crystal  symmetry  case  method  remark  largest atomic shift in the host crystal [Å]
Mg3Y3Au2Al  P-62m  neutral magnesium self-interstitial (Mg_i), calculated in a cell of 27 atoms  r2SCAN  doubtful: the result may have an error that comes from the set-up or the analysis  2.130
ReAgF6  R-3  neutral Ag interstitial, 32-atom cell  PBEsol  -  0.274
CaLa6Te8  I4/mmm  neutral H interstitial, 30-atom cell  r2SCAN  -  0.331
LaNiO6At  P312  neutral interstitial fluorine atom (F_i), calculated in a cell of 27 atoms  r2SCAN  -  0.189
NaSr3Be3B3O9F4  R3m  neutral fluorine self-interstitial (F_i), calculated in a cell of 46 atoms  r2SCAN  -  0.400
BaAl2Sn2  I4/mmm  neutral barium vacancy (V_Ba), calculated in a cell of 25 atoms  PBEsol  -  0.084
Lu6RuO12  R-3  neutral interstitial fluorine atom (F_i), calculated in a cell of 38 atoms  r2SCAN  doubtful: a reported test of magnetic order or of stability may not show what is said of it  2.679
LiNbO3-type LiReO3  -  neutral rhenium on the lithium site (Re_Li), calculated in a cell of 40 atoms  r2SCAN  -  0.287